Formula, Theory, Minimum atom–atom distance between film and substrate [angstrom], Interface dipole [eV]
hexagonal Hf (0001)/cubic GeTe (111), r²SCAN+rVV10, 2.73, 0.554